We ran DFT-LDA on MgZrN2 in I41/amd and found that its magnetic moment is 0.0 μB/atom.

When CaCo<sub>2</sub>As<sub>2</sub> in I4/mmm is calculated with r²SCAN, the magnetic moment is 0.3 μB/atom.

We ran r2SCAN+rVV10 on stannite Cu<sub>2</sub>ZnSiTe<sub>4</sub> and found that its density is 5.80 g/cm³, its energy above competing phases is 11 meV/atom and its cohesive energy is 3.30 eV/atom. In the lab, it shows a density of 5.77 g/cm³ (stannite, 300 K, X-ray).

We ran r²SCAN on Na2AgIn2 in R-3m and found that its magnetic moment is 0.0 μB/atom.